Task: estimate the r2SCAN+U, at the ground state's structure result for yttrium amide in R-3, rhombohedral.
Answer: estimated depth of Ce³⁺'s 5d level below the conduction band 0.00 eV